Simulation summary

When a Ga vacancy near the interface of SiO2 on GaN(1-100) (6.2 Å into the GaN from interface 2, at a site bonded to 4 N) is calculated with HSE06 (remark: one site in one model; this method missed its lab check), the transition level above valence band of amorphous SiO2 (-1/-2) is 3.22 eV, the transition level below conduction band of amorphous SiO2 (-1/-2) is 4.26 eV, the transition level above valence band of GaN (-2/-3) is 2.41 eV, the transition level below conduction band of GaN (-2/-3) is 0.80 eV, the transition level above valence band of amorphous SiO2 (-2/-3) is 3.68 eV and the transition level below conduction band of amorphous SiO2 (-2/-3) is 3.79 eV. When N substituting for O near the a-HfO₂/a-SiO₂ interface (1.3 Å deep in the a-HfO₂ layer measured from interface 1, bonded to 3 Hf) is calculated with HSE06 (remark: one site in one model; a metastable level; a nearby site is lower; a lower state of another sort isn't counted; includes a wider rearrangement of the stack; not converged with the cell's size; an unsure charge correction; this method missed its lab check), the transition level above valence band of amorphous SiO2 (+4/+3) is 2.52 eV and the transition level below conduction band of amorphous SiO2 (+4/+3) is 4.95 eV.